| Crystal | Symmetry | Method | Remark | Formation energy [eV per atom] |
|---|---|---|---|---|
| Mg2HgZn2Te5 | I-4m2 | revTPSS | doubtful: it includes the strain energy of another functional's geometry | -0.51 |
| tetragonal KLiSn$_{4}$Br$_{10}$ | I422, tetragonal | optB88-vdW | - | -1.28 |
| MgSc2TiO | P4/mmm | LDA | doubtful: it includes the strain energy of another functional's geometry | -1.33 |
| monoclinic Cd$_{2}$HgS$_{2}$Te | Cm, monoclinic | HSE06 | - | -0.51 |
| tetragonal RbKHfCl$_{6}$ | I-4, tetragonal | PBEsol | - | -2.03 |
| tetragonal ordered GaAs$_{0.75}$Sb$_{0.25}$ | P-4m2, tetragonal | r2SCAN | - | -0.37 |
| tetragonal Fe$_{2}$Ni$_{9}$As | P4/mmm, tetragonal | MACE-MPA-0 (machine-learned potential) | - | -0.10 |
| monoclinic PbGe$_{5}$Se$_{8}$ | C2/m, monoclinic | r2SCAN+rVV10 | - | -0.21 |